First-principles data

According to DFT (r2SCAN), MgZrN₂(110) surface (I4₁/amd) (slab thickness = 7.9 Å) has an ionization potential of 3.8 eV.

At the HISS+SOC level, CaLaAgTe₃(010) surface (P2₁/m) (slab thickness = 6.5 Å) shows an EA of 3.6 eV.

According to AM05, Nb₆CuAs₂ (P-62m) has a volume of 16 Å3/atom.

At the DFT (PBEsol) level, Cu substituting for Pt in YbPt2 (Fd-3m) (1 in 16) shows a density of states N(E) averaged over approximately EF ± 0.4 eV of 4.556 states/eV per atom.

At the revTPSS level, Ba3AsPO2Se6 (P3m1) (remark: doubtful) shows a harmonic average of the effective mass of holes over crystal directions of 0.660 m0.

According to SOGGA, a neutral aluminum monovacancy (site 3 of 3) in ordered CuGa₀.₅Al₁.₅ (P-4m2) (supercell size: 48 atoms, reference: pure elements) (remark: doubtful: it includes the strain energy of another functional's geometry) has a formation energy E_f of 2.2 eV.

At the DFT (r2SCAN) level, Sb substituting for As (site 4 of 6) in BaAs2 (Pc) (1 in 24) shows a calculated largest spacing between adjacent energy levels near the Fermi level of 0.559 eV and a calculated energy gap between occupied and unoccupied states of 0.559 eV.

According to r2SCAN+D3(BJ), a sheet of Hf2S3Se (P21/m) (2 layers) has a cleavage energy of 0.3 J/m2.

At the hybrid DFT (HSE06) level, TaPt₄(101) surface (I4/m) (slab thickness = 13.3 Å) shows a density of states N(E) averaged over approximately EF ± 0.2 eV of 0.484 states/eV per atom.

According to DFT (r2SCAN), Y₂SSe₂ (Immm) has a calculated direct band gap of 1.939 eV.

According to PET-OMat-S (machine-learned potential), a neutral tantalum antisite on the tungsten site in Ta₃W (R-3m) (W-rich environment, 32 atoms per supercell) has a formation energy E_f of 0.1 eV.

According to vdW-DF2, Fe₈Pt(100) surface (I4/mmm) (slab thickness = 17.1 Å) has a density of states N(E) averaged over approximately EF ± 0.2 eV of 1.210 states/eV per atom, a spin polarisation of the electronic states near the Fermi level of -0.41 % and a maximum atom-resolved spin moment of 2.750 μ_B.

According to HSEsol+SOC, CsRbBr₂F₂(100) surface (I4mm) (slab thickness = 6.2 Å) has a calculated bandgap energy of 2.3 eV.

At the DFT (PBEsol) level, wolframite-type zinc molybdate shows a heat of formation of -1.8 eV atom⁻¹. Experiment gives ZnMoO4 (P-1) a formation enthalpy of -1139.7 kJ/mol.

According to WC, a strontium-on-barium substitution in scheelite-type barium molybdate (12.5% Sr-doped) has a calculated largest spacing between adjacent energy levels near the Fermi level of 4.163 eV and a calculated energy gap between occupied and unoccupied states of 4.163 eV. Experimentally, undoped BaMoO4 (scheelite, I41/a) has an optical gap of 4.5 eV (powder, ball-milled 5 h at 500 rpm, crystallite size 24 nm, UV-Vis absorption).

According to DFT-LDA, cadmium diarsenide(001) surface (P4₁2₁2) (slab thickness = 10.3 Å) has a calculated direct band gap of 1.125 eV.